Calculated properties

B2 CuTi (Pm-3m) | DFT-r2SCAN | θ_D^el: 375.1 K; vs lab value: Cu0.5Ti0.5 (alloy, amorphous): Debye temperature = 326 K (calorimetric, melt-spun ribbon, from low-temperature T^3 term, pulse calorimetry)
Sr₃Al₂In₄ (C2/m) | DFT-PBEsol | θ_D^el: 246.7 K
MgYNO (Pca21), on the lattice of MgLaNO | DFT-PBEsol | θ_D^el: 370.4 K
ScC₂ (C2/c) | DFT-PBEsol | θ_D^el: 539.7 K